Computed values

At the PET-OMat-S (machine-learned potential) level, AlB2PAs2 (space group Imm2) shows a V/N of 16.1 Å³/atom.